formula & symmetry & system & theory & result \\
\hline
BiTaS2 & P63/mmc & - & r2SCAN+rVV10 & solar absorptance of a flat surface 46 %; light transmittance τ_v of a layer of thickness 10 nm under daylight illumination 44 %; negative of the ratio of the real to the imaginary part of the permittivity at 633 nm 0.19; reflectance at 633 nm 47 %; 633 nm reflectivity contrast between light polarizations 21 points \\
TiSBr & Pmmn & - & r2SCAN+rVV10 & solar absorptance of a flat surface 67 %; light transmittance τ_v of a layer of thickness 10 nm under daylight illumination 63 %; negative of the ratio of the real to the imaginary part of the permittivity at 633 nm 0.00; reflectance at 633 nm 20 % \\
TiSe2 & R-3m & wavelength: 700, thickness: 10 & r2SCAN+D4 & solar absorptance of a flat surface 60 %; light transmittance τ_v of a layer of thickness 10 nm under daylight illumination 62 %; spectral bandwidth of optical hyperbolicity 0.00 eV; 700 nm reflectivity contrast between light polarizations 36 points \\
hexagonal Ge2Sb2Te5 & P-3m1 & - & r2SCAN+D4 & solar absorptance of a flat surface 35 %; negative of the ratio of the real to the imaginary part of the permittivity at 633 nm 0.00; reflectance at 633 nm 67 %; 633 nm reflectivity contrast between light polarizations 1 points \\
MnFeAl4N6 & R3m & - & DFT-r2SCAN & solar absorptance of a flat surface 73 %; light transmittance τ_v of a layer of thickness 200 nm under daylight illumination 1 %; negative of the ratio of the real to the imaginary part of the permittivity at 555 nm 0.00; reflectance at 555 nm 26 % \\
Sc17Ti18N36 & C2/m & - & DFT-r2SCAN & solar absorptance of a flat surface 49 %; light transmittance τ_v of a layer of thickness 10 nm under daylight illumination 71 %; reflectance at 633 nm 10 %; 633 nm reflectivity contrast between light polarizations 2 points; imaginary part of the interband dielectric function averaged over 800–2500 nm 10.3; mean absorption cross section per unit volume of a small sphere in water at wavelengths from 700 to 1350 nm 24.2 μm² per μm³ \\
Sr8Ni7H24 & P-3m1 & - & DFT-r2SCAN & solar absorptance of a flat surface 55 %; light transmittance τ_v of a layer of thickness 200 nm under daylight illumination 3 %; negative of the ratio of the real to the imaginary part of the permittivity at 555 nm 0.00; reflectance at 555 nm 14 % \\